wurtzite InN (P63mc)
functional: DFT (PBE)
ρ_calc: 6.691 g/cm³
avg. NN distance r_NN: 2.180 Å
cell parameter a: 3.575 Å
lattice parameter c: 5.778 Å
mean distance between the indium site and the 4 closest atoms: 2.182 Å
lab value: density 6810 kg/m³ (wurtzite, 300 K), a = 3.545, c = 5.703 Å (wurtzite, 298 K)